Q: What does transition-state theory on r2SCAN+rVV10 (no better than guessing on published processes) give for the initial uptake of MoO2Cl2 after the inhibitor acetylacetone (enol) (100 Pa; a layer with a one-molecule gap in each cell wherever it stays) on clean (110) surface of molybdenum in comparison with amorphous HfO₂ bearing 6.7 OH per square nanometer (gas-phase precursor at a pressure of 10 Pa) (remark: this method missed its lab check on sticking probabilities; first steps on ideal surfaces, not a film's selectivity; one patch of a glass that a learned potential made; this approach missed its lab check on selectivity; uptake on HfO2 is rough; uptake on Mo(110) may be too high)?
A: The log10 of the uptake rate on Mo(110) over that on HfO2 (250 °C) is 0.0 and the log10 of the uptake rate on Mo(110) over that on HfO2 (400 °C) is 0.1.